| formula | space group | system | functional | remark | result |
|---|---|---|---|---|---|
| orthorhombic Al₅Ni₃Ru₂(100) | Cmmm | 4.1 Å thick film | HISS | - | density of states N(E) averaged over approximately E_F ± 0.2 eV 0.466 states/eV per atom |
| orthorhombic Cu₂GaNi₃(100) | Cmmm | 11.0 Å thick film | r2SCAN+rVV10 | - | density of states N(E) averaged over approximately E_F ± 0.2 eV 0.568 states/eV per atom |
| rhombohedral ordered Hg₀.₅Mg₀.₅Te | R3m | neutral Te antisite on the Hg site (TeHg), periodic cell with 28 atoms | WC | - | theoretical largest E_g near the Fermi energy 0.665 eV; theoretical energy gap between occupied and unoccupied states 0.665 eV |
| hexagonal Co₃IrNb₂ | P6₃/mmc | - | DFT (PBEsol) | without LO-TO splitting | ω_max(Γ) 362 1/cm |
| In2AlAs3 | Cmc21 | (110) surface, 4.1 Å film | HSE06 hybrid DFT | - | theoretical smallest valence-to-conduction band gap at the same k-point 2.766 eV |
| YGeS | P4/nmm | - | r2SCAN meta-GGA | - | average volume per atom 20.9 A^3/atom |
| orthorhombic AgBr₃Rb₂ | Pnma | Pb-for-Ag substitution (PbAg), 1/8 substitution | PET-OMat-S (machine-learned potential) | - | substitutional energy 0.30 eV |
| rhombohedral Ca₂Si₂SrZn₂(112̄0) | R3̄m | 8.3 Å thick film | r2SCAN meta-GGA | - | density of states N(E) averaged over approximately E_F ± 0.2 eV 0.547 states/eV per atom |
| TiMnRh2 | P4/mmm | - | DFT (PBEsol) | - | longitudinal sound velocity v_l (polycrystalline) 5.776 km/s; transverse elastic wave velocity in the polycrystal 2.963 km/s; θ_D^el 409.7 K |
| monoclinic Ge₅Ni₇PtSi₃ | Pm | - | optB88-vdW | - | density of states N(E) averaged over approximately E_F ± 0.4 eV 0.307 states/eV per atom |
| monoclinic HfNiPt₂Si₄ | Pm | Au-for-Pt substitution (AuPt) (9-fold site), 1/8 substitution | BLYP | - | density of states N(E) averaged over approximately E_F ± 0.4 eV 0.363 states/eV per atom |
| rhombohedral C₅Ti₈ | R3̄m | Br-for-C substitution (BrC) (site 2 of 3), 1/10 substitution | MS-PBEl | - | density of states N(E) averaged over approximately E_F ± 0.4 eV 0.476 states/eV per atom |